DFT results

Compound	Case	Functional	Remark	Initial-state O 1s core-level shift (CLS) from the mean O binding energy in the defect-free film [eV]	O 1s binding energy shift in the initial-state approximation, relative to the same atom without the defect [eV]
amorphous InGaZnO₄ quenched at 3 K/ps	O atom (bonded to 1 In, 1 Ga and 1 Zn; 2.90 Å from the defect) at an O vacancy holding one H (charge +1; as H on metal; the missing O was bonded to 2 In and 1 Zn; nearest metals Zn at 1.8 Å, In at 2.1 Å, In at 2.1 Å, Ga at 3.3 Å and Zn at 3.5 Å)	DFT (r2SCAN)	not checked against measurements; a learned potential made the glass; without the cell's charged background, about 0.2 eV higher per unit of positive charge; with the core hole its sign may differ	0.35	0.34